Simulation summary

crystal	symmetry	theory	elastic constant C44 [GPa]	Poisson's ratio (Hill average)	longitudinal speed of sound in a polycrystal [km/s]	transverse speed of sound in a polycrystal [km/s]	elastic Debye temperature [K]
tetragonal Li2ZnGeTe4	No. 121	SevenNet-l3i5 (machine-learned potential)	12.21	0.324	3.018	1.540	165.3